formula  space group  system  method  remark  result
Ca3HfZr2N6  C2/m  interstitial H  r²SCAN with HSE06 band edges  -  (+/0) defect level below the bottom of the conduction band 0.00 eV
rhombohedral K1 Nd1 S2  R-3m, #166  Nd_{K}  r²SCAN+rVV10 with HSE06 band edges  further charges may be stable; 4f levels left out  (2+/+) defect level above the top of the valence band 2.90 eV; (2+/+) defect level below the bottom of the conduction band 0.23 eV; (+/0) defect level above the top of the valence band 3.07 eV; (+/0) defect level below the bottom of the conduction band 0.06 eV
orthorhombic Cu2 Mg1 S2 Se2 Si1  Fmm2, #42  N_{Se}  DFT-HSE06  further charges may be stable  (0/-) defect level above the top of the valence band 0.54 eV; (0/-) defect level below the bottom of the conduction band 1.87 eV
cubic N7 O1 Ti8  Fm-3m, #225  dilute limit of Al doping  DFT-r2SCAN  it replaces Ti; with a chemical potential of -1.0 eV for the replaced atom  impurity solution energy relative to its pure element 0.55 eV
tetragonal Li2 Sn5 (100) surface  P4/mbm, #127  terminated by half a plane of Sn, with Sn and Li beneath  DFT-r2SCAN  -  outward displacement of the outermost Sn atoms relative to the slab centre -0.07 Å
rhombohedral Ir1 O6 Y3  R-3, #148  Y_{i}  r²SCAN with HSE06 band edges  -  (3+/2+) defect level above the top of the valence band 0.18 eV; (3+/2+) defect level below the bottom of the conduction band 3.67 eV; (2+/+) defect level above the top of the valence band 0.64 eV; (2+/+) defect level below the bottom of the conduction band 3.21 eV; (+/0) defect level above the top of the valence band 0.89 eV; (+/0) defect level below the bottom of the conduction band 2.96 eV
LuNiGa4  Cmcm  (112) surface, ending in Ga over Ni  DFT-r2SCAN  -  E_vac − EF 4.30 eV
orthorhombic potassium tritelluride  Pnma, #62  As_{Te}, Wyckoff site 4c, atomic coordinates 0.38, 0.25, 0.19  r²SCAN+rVV10 with HSE06 band edges  further charges may be stable  300 K emission peak width (FWHM) for capture of a VBM hole by the -1 charge state 0.27 eV